Simulation summary

At the HISS level, an O vacancy near the interface of SiO2 on the polar faces of 4H-SiC (3.1 Å into the amorphous SiO2 from interface 1, the Si face, (0001), of 4H-SiC against SiO2, total charge 0, reaction: Si-Si + NH3 → Si-NH2 + H-Si) (remark: one path at one site in one model; the bonds that change differ from those named; an end point may not be fully relaxed; not checked against measurements) shows an energy of the transition state with respect to the neutral site plus free NH3 of 1.98 eV.